First-principles data

FeV2O4 (Fd-3m), Au_Fe defect, on 1 of 4 sublattice sites; PBEsol+U; DOS within ~0.4 eV of EF 0.226 states/eV per atom; spin polarization P close to the Fermi level 99.78 %; net spin magnetisation per cell 3 Bohr magnetons; largest local spin magnetic moment μ_spin 4.140 Bohr magnetons
Ti5Cr (Cmmm); DFT (PBEsol); calculated VBM–CBM gap 0.00 eV
Fe5Co6Al, slab cut parallel to the (001) plane, approximately 12 Å thick, {110} in cubic notation, with iridium replacing the outermost cobalt; DFT (PBEsol); work function φ 5.15 eV
ordered MgIn0.8Al0.2(110) slab (P4/mmm), 4.5-Å-thick slab; hybrid DFT (HSE06) (remark: doubtful); DOS within ~0.2 eV of EF 0.429 states/eV per atom